Al0.25Ga0.75N/Si3N4 heterostructure formed on the polar surfaces of Al0.25Ga0.75N, Si atom (bonded to 4 N at 1.69 to 1.77 Å; 1.7 Å from the defect's centre; 4.3 Å into the amorphous Si3N4 from the interface at the N face (000-1) of Al0.25Ga0.75N) at an N dangling bond (backed by two Si) (charge 0; spin moment 1 μB; 3.4 Å into the amorphous Si3N4 from the interface at the N face (000-1) of Al0.25Ga0.75N) in a stack by HSE (remark: one small model of the interface) => intrinsic-atomic-orbital (IAO) charge of Si (ground state) 1.46 e
non-crystalline In–Ga–Zn oxide with [In]:[Ga]:[Zn] = 1:2:1, O atom (bonded to 2 Ga and 2 Zn; to 2 Ga and 1 Zn without the defect; 2.58 Å from the defect) at an O vacancy holding two H (charge +2; as one H on metal and a hydroxyl; the missing O was bonded to 2 Ga and 1 Zn; nearest metals Ga at 1.7 Å, Zn at 2.1 Å, Ga at 2.9 Å, Ga at 3.1 Å and Zn at 3.3 Å) by r²SCAN (remark: such values missed their lab check; a learned potential made the glass; includes a lasting rearrangement of the glass; the sign means little, as η is near 1) => quadrupole coupling C_Q of ¹⁷O 3.38 MHz, field-gradient asymmetry η 0.95
α-cristobalite SiO2(101) with 4.9 single silanols per nm², band of the O-H stretch of OH bonded to Si (one mode per cell) at the reacting site before the step Mg-O-H* + HfCl4 → Mg-O-HfCl3* + HCl (earlier: MgCp2 binds at O-H and loses Cp as CpH, then H2O replaces the grafted group's Cp with OH, releasing CpH), 1.6 nm² cell by rev-vdW-DF2 (remark: other bonds also changed, which the equation doesn't show) => mean length of the stretching bonds 0.975 Å
amorphous oxide of In and Ga in the atomic ratio 1:1, hydroxyl's O at interstitial H (charge +1) by r2SCAN with half a core hole (remark: such values missed their lab check; a learned potential made the glass; some sites include a lasting rearrangement of the glass) => shift of the onset of the O K-edge absorption (relative to the same atom without the defect, highest of 32 sites) 2.71 eV, scatter (1σ) of the shift of the onset of the O K-edge absorption (over 32 sites) 0.47 eV, shift of the onset of the O K-edge absorption (relative to the same atom without the defect, mean over the 5 sites where it's bonded to 2 In) 2.18 eV, shift of the onset of the O K-edge absorption (relative to the same atom without the defect, mean over the 9 sites where it's bonded to 2 In and 1 Ga) 2.03 eV, shift of the onset of the O K-edge absorption (relative to the same atom without the defect, mean over the 5 sites where it's bonded to 3 In) 2.17 eV, shift of the onset of the O K-edge absorption (relative to the same atom without the defect, mean over the 9 sites where it's bonded to 1 In and 1 Ga) 1.71 eV
W(CO)3* → W(CO)2* + CO* on W(110) by RPBE//rev-vdW-DF2 (remark: only an estimate, as no saddle converged) => activation barrier from the adsorbed reactant 0.38 eV
surface-hydroxylated m-HfO2(-111) (2.3 OH_t and 2.3 OH_br per nm²), surface O atom (bonded to 2 Hf, and to Ir of the adsorbate; 0.7 Å below the adsorbate-free surface's top heavy atom) beside the adsorbed product of the step O-H* + Ir(acac)3 → O-Ir(acac)2* + Hacac, coverage 0.76 per nm² by r2SCAN+rVV10 (remark: the product may have lower forms) => shortest bond length O-Hf 2.01 Å, longest bond length O-Hf 2.10 Å, bond length O-Ir (to the adsorbate) 2.00 Å
wurtzite gallium nitride, Ge_Ga-Mg_Ga, charge 0, C1 symmetry, local vibrational mode: the 3rd highest of 4, in a phonon gap by r²SCAN => angle of the motion from the c axis (for the defect's Mg) 57 degrees
non-crystalline In–Ga–Zn oxide with [In]:[Ga]:[Zn] = 3:2:1, O atom (bonded to 2 In and 2 Zn at 1.98 to 2.21 Å), defect-free, quenched sample 6 by HSE06 on r2SCAN geometries (remark: such values missed their lab check; a learned potential made the glass) => quadrupole coupling C_Q of ¹⁷O -2.03 MHz
reaction AlH3(N(CH3)3)* → AlH2(N(CH3)3)* + H* on Al-terminated Al3Ta(110) precovered with 7.2 CH3 per nm², 1.4 nm² cell by harmonic transition-state theory on RPBE//rev-vdW-DF2 (remark: an adsorbed state may be short-lived; the layer has a lower arrangement that the search missed; only an estimate, as no saddle converged; may be too fast, as any rise to the separated fragments isn't counted; the reactant is unbound in this method, so this means little) => log10 of the forward rate constant in s⁻¹ (200 °C) 11.7, log10 of the forward rate constant in s⁻¹ (300 °C) 11.9, log10 of the forward rate constant in s⁻¹ (400 °C) 12.0
m-HfO2(001) on a-SiO2, O vacancy (charge +2; 3.4 Å into the amorphous SiO2 from the interface; nearest its centre are O at 2.5 Å, Si at 2.6 Å and O at 3.1 Å) in a stack by PBEsol on HSE06 geometries (remark: atoms' shifts narrowly missed their lab check; one small model of the interface; atoms move off their sites) => initial-state O 1s binding-energy shift caused by the defect (one atom 2.5 Å from the defect's centre) 2.52 eV, initial-state Si 2p binding-energy shift caused by the defect (one atom 2.6 Å from the defect's centre) 2.52 eV, initial-state O 1s binding-energy shift caused by the defect (one atom 3.1 Å from the defect's centre) 1.08 eV, initial-state O 1s binding-energy shift caused by the defect (one atom 3.2 Å from the defect's centre, the lower in value of 2 sorts there) -1.09 eV, initial-state O 1s binding-energy shift caused by the defect (mean over 2 atoms 3.2 Å from the defect's centre, the higher in value of 2 sorts there) 2.54 eV, initial-state O 1s binding-energy shift caused by the defect (one atom 3.4 Å from the defect's centre) 0.90 eV
Si:O (Fd-3m, 3.12 at.% substitutional, N_O = 1.5×10²¹ cm⁻³), periodic array of neutral dopants, at the undoped r2SCAN lattice, site symmetry mm2, no spin-orbit coupling by TASK on r2SCAN geometries (remark: not checked against measurements; the host is distorted throughout the cell; other states lie between the host-like edges) => calculated change in the band gap on doping (between the host-like band edges) 0.186 eV
CoSi2 (cobalt disilicide) [#225], Sb randomly substituted for Si, 2.9 per 100 lattice sites, or 4% of the Si sites by GGA-PBEsol => density of states at the Fermi level 0.31 states/(eV atom)
isolated Rh adatom on H-terminated Si(100)-(2×1) (one H per dimer atom) by rev-vdW-DF2 (remark: the same calculation in r2SCAN+rVV10 missed its lab check on barriers; the adatom is metastable, as it's lower once it enters or rearranges the surface; it may sink or react before it hops; it lies within the top layers, so is no ordinary adatom; relaxed in another spin state, of nearly the same energy) => hopping diffusion barrier in the easiest direction 0.688 eV
bixbyite In2O3 [Ia-3], Ti on In's site next to interstitial O, charge -1, C1 symmetry by HSE06 at r2SCAN's lattice => bond length O-Ti (at the defect) 1.764 Å
Co (cobalt) [#194], in uniaxial strain normal to (0001), lateral lattice held by RPBE (remark: past the first instability in PBEsol) => true tensile stress (at 30% tensile strain) 31.9 GPa
gaseous SiMe3(OiPr), name: isopropoxytrimethylsilane by CCSD(T)//ωB97X-D3(BJ) (remark: not checked against measurements) => vertical ionization energy 9.73 eV, adiabatic ionization energy 9.18 eV
vitreous HfAl2O5, reaction Hf-O + NH3 → Hf-NH2 + H-O of one molecule with one Hf-O bond, at one 2.12 Å bond picked as typical, with the attacked Hf bonded to 6 O, and the leaving O to 2 Al and 1 Hf at angles of 117° and 132° to the bond by r2SCAN+rVV10 (remark: this method missed its lab check on reaction energies; a learned potential made the glass; other bonds change too; the search is unsure in glasses with a metal; the attacked bond doesn't fully break) => free energy of reaction (each gas at 1 bar, 25 °C) 2.45 eV, free energy of reaction (each gas at 1 bar, 400 °C) 3.10 eV, free energy of reaction (each gas at 1 bar, 900 °C) 3.93 eV
CHOH adsorbed on Rh(111) precovered with hexafluoroacetylacetonate at 1.3 per nm², 1.57 nm² cell, hfac: hexafluoroacetylacetonate by rev-vdW-DF2 => shortest bond from adsorbate C to surface Rh 2.02 Å, shortest bond from adsorbate O to surface Rh 2.19 Å, C-H bond length within the adsorbate 1.10 Å, C-O bond length within the adsorbate 1.43 Å, O-H bond length within the adsorbate 1.00 Å
(CH3)3CNH2 on Pt(111) by rev-vdW-DF2 (remark: this method missed its lab check on binding energies) => harmonic free energy of adsorption at 10 Pa (200 °C) -0.23 eV, harmonic free energy of adsorption at 10 Pa (300 °C) 0.03 eV, harmonic free energy of adsorption at 10 Pa (400 °C) 0.29 eV
Ga-on-Si substitutional defect near the amorphous SiO2/amorphous InGaZnO4 heterointerface, 0.3 Å into the amorphous SiO2 from interface 2, at a site bonded to 4 O by HSE (remark: one site in one model; involves a charge at which the stack's own anions bond to each other; this method missed its lab check; includes rebonding) => mass-weighted displacement ΔQ between the charge states (+1/0) 7.7 amu^½ Å
gas-phase protolysis RuCp2 + HBr → RuCpBr + CpH by transition-state theory with Eckart tunneling on ωB97M-V//ωB97X-D3(BJ) (remark: this method missed its lab check on rates) => log10 of the rate constant in cm³ molecule⁻¹ s⁻¹ (100 °C, high-pressure limit) -32.0, log10 of the rate constant in cm³ molecule⁻¹ s⁻¹ (200 °C, high-pressure limit) -27.8, log10 of the rate constant in cm³ molecule⁻¹ s⁻¹ (300 °C, high-pressure limit) -25.1, log10 of the rate constant in cm³ molecule⁻¹ s⁻¹ (400 °C, high-pressure limit) -23.2
Mo-site Zr in amorphous Mo2C, mean over sites by r²SCAN (remark: not checked against measurements; a learned potential made the glass) => substitution energy (against bulk Zr and bulk Mo) -0.48 eV
2H-phase MoSe2 (P63/mmc) with 4.17% Re-for-Mo substitution (dopant concentration 6.7×10²⁰ cm⁻³), bulk layered crystal, periodic array of neutral dopants, at the undoped r2SCAN+rVV10 lattice, no spin-orbit coupling by r2SCAN on r2SCAN+rVV10 geometries (remark: not checked against measurements) => Fermi level above the conduction band edge (undoped host with as many electrons in rigid bands) 0.132 eV, density of states at the Fermi level (undoped host with as many electrons in rigid bands) 8.1e+21 per eV per cm³
the aqueous cleavage of the Si-H bond of Si(GeH3)3-H (a cluster model of SiGe) by water (helped by NH3), 3 further explicit waters, etchant at 1 mol/L, associative path by ωB97M-V/SMD//B3LYP-D4 (remark: this method missed its lab check) => electronic energy of the reactant complex relative to the separated reactants -30.3 kJ/mol, electronic energy of the first transition state relative to the separated reactants (Si-O forms and H transfer) 24.6 kJ/mol, electronic energy of the intermediate relative to the separated reactants (adduct) 6.4 kJ/mol, electronic energy of the second transition state relative to the separated reactants (Si-H breaks and H transfer) 56.9 kJ/mol, electronic energy of the product complex relative to the separated reactants -56.0 kJ/mol
perovskite CaTiO3 supercell of 8 formula units with 2 Ca replaced by Na and 1 O removed, lowest arrangement found, stress-free, space group P1, pseudocubic axes a ≤ b ≤ c, single domain at 0 K and fixed strain by r2SCAN+rVV10 with PBEsol's Born charges and ε∞ (remark: this method missed its lab check; the perovskite cell's tilts and polarity may come from its cation order; seems to include a switch that may be irreversible; the cell is polar, so this may be a frozen ferroelectric's response; r2SCAN+rVV10 overestimates undoped CaTiO3's permittivity) => permittivity between fields of ±1 MV/cm (along c) 154, polarization induced by 1 MV/cm (along c, in the stiffer sense) 9.86 μC/cm², energy density stored at 1 MV/cm (along c, in the stiffer sense) 3.88 J/cm³
O interstitial near the interface of SiO2 and Si0.5Ge0.5(001) strained to Si, 8.6 Å into the Si0.5Ge0.5 from interface 1, bonded to 2 Si at charge 0 by HISS (remark: one site in one model; shallow levels aren't counted) => stable charge across the gap of Si0.5Ge0.5 0.00 e
amorphous Ga-Zn oxide (Ga:Zn = 1:1), O atom (bonded to 2 Ga and 1 Zn; 2.97 Å from the defect) at an O vacancy holding two H (charge 0; as two H on metals; the missing O was bonded to 2 Ga and 1 Zn; nearest metals Ga at 1.7 Å, Ga at 2.9 Å, Ga at 3.1 Å, Zn at 3.6 Å and Ga at 3.7 Å) by r²SCAN (remark: such values missed their lab check; a learned potential made the glass; includes a lasting rearrangement of the glass) => quadrupole coupling C_Q of ¹⁷O 5.13 MHz, field-gradient asymmetry η 0.62
Ge–O scission in Ge(OH)3-OH(aq) by HF + H3O⁺, 3 further explicit waters, etchant at 1 mol/L, its parts already together, associative path by ωB97M-V/SMD//B3LYP-D4 (remark: this method missed its lab check) => log10 of the Eyring rate per bond in s⁻¹ (25 °C, 1 mol/L of preassociated etchant) 6.9
wurtzite aluminum nitride [#186], Mg_Al-Zn_Al, charge 0, spin 1, about Cs symmetry, nucleus: Mg with 4 N at 2.00 to 2.06 Å, part of the defect, 2.06 Å from the atom with the most spin by HSE => quadrupole coupling eQVzz/h of ²⁵Mg 8.36 MHz, field-gradient asymmetry η 0.64, net spin on the atom (in its Voronoi cell) 0.006 electrons, net s spin on the atom (in its PAW sphere) -0.002 electrons, net p spin on the atom (in its PAW sphere) 0.002 electrons, net d spin on the atom (in its PAW sphere) 0.003 electrons
the gas-phase reaction Rh(iPr-amd)(chd) + NH3 → Rh(NH2)(chd) + HiPr-amd, chd: 1,3-cyclohexadiene, iPr-amd: N,N'-diisopropylacetamidinato by transition-state theory on ωB97M(2)//PBE0-D3(BJ) (remark: not checked against measurements; the saddle lies below the separated products; the barrier from the reactants' complex may be much higher) => log10 of the rate per molecule in s⁻¹ under 100 Pa of the co-reactant (300 °C) -1.5, log10 of the rate per molecule in s⁻¹ under 100 Pa of the co-reactant (400 °C) 0.2
fcc Cu Σ27(115)[1-10] symmetric tilt grain boundary with a solute Ni atom, one solute atom per 1.00 nm² by GGA-PBEsol (remark: only its sign in r2SCAN was checked against measurements) => Rice-Wang change in the work of separation per solute atom (negative if embrittling) (solute at its most stable site on either fracture surface) 0.03 eV
reaction C2H2* → 2 CH* on Si-terminated Mo3Si(110) precovered with 17.7 Si per nm², 1.35 nm² cell by harmonic transition-state theory on RPBE//rev-vdW-DF2 (remark: the surface itself rearranges; an adsorbed state may be short-lived; the search may have missed a lower arrangement of the layer; the barrier may be too low, as DFT didn't follow the whole path) => log10 of the backward rate constant in s⁻¹ (300 °C, per site at unit coverages) -3.7